Calculated properties

HISS run on N replacing O near the interface of an amorphous HfO2 layer on amorphous SiO2, 1.3 Å into the amorphous HfO2 from interface 1, at a site bonded to 3 Hf, Fermi level at the VBM of amorphous HfO2, against N2 molecules and O2 molecules (remark: one site in one model; includes a wider rearrangement of the stack; not converged with the cell's size; not checked against measurements) finished: E_form(q = +1) = 3.08 eV
r2SCAN+rVV10 run on non-polar orthorhombic (Pbcn) Hf0.75Zr0.25O2 with Ti on 6.25% of the cation sites, stress-free, one quasi-random Hf23Zr7Ti2O64 cell (remark: not checked against measurements) finished: shortest pseudocubic lattice parameter = 4.902 Å, pseudocubic lattice parameter bpc, with apc ≤ bpc ≤ cpc = 5.183 Å, longest pseudocubic lattice parameter = 5.688 Å
r2SCAN+rVV10 run on a shorted capacitor of polar (Pca21) HfO2 (001) between W(110) electrodes, 8 cation planes thick, bcc W strained to fit the film, abrupt single-domain model, polarization counted from cubic fluorite, with 1/2 H added for each outermost cation at its top interface, polarized toward the top interface (remark: not checked against measurements) finished: out-of-plane E-field in the film (negative if depolarizing) = 1.9 MV/cm
HSE06 on r2SCAN geometries run on amorphous oxide with a metal composition of In:Ga:Zn = 1:1:4, Zn atom (bonded to 4 O; 2.82 Å from the defect) at interstitial H (charge -1; as H on metal; nearest metals Zn at 1.7 Å, In at 2.0 Å, Zn at 2.8 Å, In at 3.3 Å and Zn at 3.4 Å) (remark: such values missed their lab check; a learned potential made the glass; usually not the lowest form at this charge) finished: ⁶⁷Zn C_Q = 22.4 MHz
r²SCAN run on baddeleyite (ZrO2), O_i–O_i center, charge +1, at a 3-fold site of O, C1 symmetry, local vibrational mode: the 2nd highest of 2, mainly a stretch of O-O finished: fraction of the mode's kinetic energy on the defect O whose nearest-O distance is the longer = 0.48, fractional contribution to the kinetic energy of the mode from one oxygen atom located 1.47 Å from the defect oxygen = 0.47, fractional contribution to the kinetic energy of the mode from one oxygen atom located 1.39 Å from the defect oxygen = 0.03, share of the mode's kinetic energy on the defect's O with the shorter distance to its nearest O = 0.03
r2SCAN+rVV10 run on clean (100) face of silicon with p(2×2)-ordered buckled dimers, band of the rock of CH3 bonded to C (mixed with the C-C stretch of CH3 bonded to C; rock of CH3 bonded to N; the lower in wavenumber of 2 such; 3 modes per cell) at the reacting site after the step Hf(NEtMe)4 → Hf(NEtMe)3* + NEtMe*, cell area 1.2 nm² (remark: the product may have lower forms) finished: lower end of the band's harmonic frequency range = 1068 1/cm, highest harmonic normal-mode frequency within the band = 1102 1/cm
r2SCAN+rVV10//rev-vdW-DF2 run on the reaction Al(CH3CH(CH2)CH3)3* → Al(CH3CH(CH2)CH3)2* + CH3CH(CH2)CH3* on Al/Ni-terminated NiAl(110) precovered with 6.1 Cl per nm², 1.64 nm² cell (remark: the same calculation in rev-vdW-DF2 missed its lab check on clean surfaces' barriers; the layer rearranges into a higher form than its reference, and a lower one may exist; an adsorbed state may be short-lived; it may split as it lands; the saddle has no imaginary mode on a rigid slab; the search may have missed a lower arrangement of the layer; the saddle is mainly another motion than the bond's breaking) finished: forward barrier Ea,fwd, referenced to the adsorbed reactant = 0.25 eV
DD-PBE0 on HSE06 geometries run on c-BN, C_N–H_i center, charge -1, spin 1/2, about Cs symmetry, nucleus: N with 1 H at 1.04 Å and 3 B at 1.53 Å, 2.38 Å from the atom with the most spin (remark: this charge is never the stable one; the sign means little, as η is near 1) finished: ¹⁴N NQCC = 0.38 MHz
HSE06 on r2SCAN geometries run on Se-doped In2O3 (Ia-3, 9.5×10²⁰ cm⁻³, 3.12% of In sites substituted), dopants: neutral and periodic, site neighbors: 6 O, lattice: undoped r2SCAN, site symmetry: 1, SOC: off (remark: this method missed its lab check; another form is close in energy, and other methods may prefer it) finished: εF − εv = 3.751 eV, upward shift of the absorption onset energy = 1.176 eV, optical effective mass of electrons m*_opt = 0.389 m_0, unscreened plasma frequency = 1.84 eV
harmonic transition-state theory on r2SCAN+rVV10//rev-vdW-DF2 run on reaction Si2H6* → SiH3SiH2* + H* on Si-terminated CoSi2(111) precovered with 2.7 Me-amd per nm², 1.49 nm² cell, Me-amd: N,N'-dimethylacetamidinate (remark: the same calculation in rev-vdW-DF2 missed its lab check on clean surfaces' barriers; the layer has a lower arrangement that the search missed) finished: log10 of the forward rate constant in s⁻¹ at 200 °C = 4.5, log10 of the forward rate constant in s⁻¹ at 300 °C = 5.7, log10 of the forward rate constant in s⁻¹ at 400 °C = 6.6, base-10 logarithm of the reaction probability per incident gas molecule at 300 °C, if not blocked by the layer = -5.6
PBEsol on rescaled r2SCAN geometries run on tetragonal MoSi2 (I4/mmm, no. 139), substrate-free layer, 1.13 nm thick, parallel to the (110) plane, 5 atomic layers thick, top surface covered by an ordered chlorine overlayer at 5.6 atoms nm⁻², T = 300 K, current ∥ [1-10] (remark: not checked against measurements) finished: Sharvin conductance per width GSh/W at a Fermi-level offset of -0.2 eV = 5.03 G₀/nm, Sharvin conductance per width GSh/W at a Fermi-level offset of -0.1 eV = 4.93 G₀/nm, Sharvin conductance per width GSh/W at a Fermi-level offset of +0.1 eV = 5.79 G₀/nm, Sharvin conductance per width GSh/W at a Fermi-level offset of +0.2 eV = 5.99 G₀/nm
HISS run on zinc-blende AlAs, point defect Ti_Al, M_tot = 1 μ_B at q = 0, M_tot = 2 μ_B at q = -1 (remark: such barriers missed their lab check, and real ones can be far lower) finished: classical barrier for electron capture at charge state 0 (configuration-coordinate diagram) = 0.41 eV, Marcus barrier for conduction-band electron capture by the 0 charge state = 0.36 eV